First-principles data

We ran DFT-r2SCAN on tetragonal Ag₂FePd₃ (P4/mmm) and found that its lattice constant a is 2.902 Å, its lattice constant c is 10.96 Å, its density is 10.62 g/cm³, its mean distance to the nearest neighbour is 2.697 Å and its mean distance from Fe to its 12 nearest neighbours is 2.694 Å. Experimentally, CuSbS2 (Pnma) has an optical gap of 1.5 eV (surface oxidised to antimony oxide, optical measurements). We ran DFT-HSE06 on chalcostibite CuSbS₂ (Pnma) (+1% uniaxial strain along [001], other dimensions held) and found that its calculated band gap is 1.6 eV.